First-principles data

We ran PBEsol on r2SCAN geometries on interstitial Fe in a-SiN:H with 20 at.% H (charge +2, Fermi level at the gap centre, ⟨lowest-energy site⟩ averaged over the simulation cells) (remark: not checked against measurements; the glass is a bond-switching model; the guest binds to a flaw of the glass in some cells) and found that its E_sol (ref. bulk Fe) is 3.48 eV and its incorporation energy relative to an isolated Fe atom is -2.17 eV.
We ran RPBE on r2SCAN geometries on a Pt_{B} center in B2Zr [P6/mmm] (remark: not checked against measurements; may not be converged with the cell's size) and found that its solution energy of Pt relative to bulk Pt and bulk B is 3.55 eV.
When interstitial Br in Ru2Al3 [I4/mmm] (most stable site, Br next to 2 Al and 4 Ru, host Al displaced off the lattice sites, Br taken from Br2 gas) is calculated with PBEsol on rescaled r2SCAN geometries (remark: not checked against measurements; the small cell strains the interstitial, raising its energy), the heat of solution without zero-point correction is 5.69 eV and the solution energy E_sol with r²SCAN ZPE is 5.73 eV.
We ran RPBE on r2SCAN geometries on Ga on N's site in Ti2N [P42/mnm] (rich limits set by the pure elements or spontaneous vacancies, ignoring other compounds) (remark: not checked against measurements) and found that its Ga impurity formation energy in the Ti-rich limit, referenced to bulk Ga is 2.50 eV and its Ga impurity formation energy in the N-rich limit, referenced to bulk Ga is 6.05 eV.
When Rh on W's site in W2C [P-31m] is calculated with PBEsol on r2SCAN geometries (remark: not checked against measurements), the solution energy of Rh relative to bulk Rh and bulk W is 0.72 eV.
When a Ca_{W} center in NW [Pm-3m] is calculated with optB86b-vdW on r2SCAN geometries (remark: not checked against measurements), the solution energy of Ca relative to bulk Ca and bulk W is 2.39 eV.
When an Ti atom dissolved interstitially in amorphous HfO2 (charge +1, Fermi level at the gap centre, ⟨lowest-energy site⟩ averaged over the simulation cells) is calculated with PBEsol on r2SCAN geometries (remark: not checked against measurements; a learned potential made the glass; an electronic state is unsure; the glass settled further in some cells; charge or spin leaves the guest in some cells; this method may prefer other sites), the E_sol (ref. bulk Ti) is -0.85 eV and the incorporation energy relative to an isolated Ti atom is -6.67 eV.
We ran r2SCAN on a Re_{Mo} center in AlMo3 [Pm-3n] (remark: not checked against measurements) and found that its solution energy of Re relative to bulk Re and bulk Mo is 0.03 eV.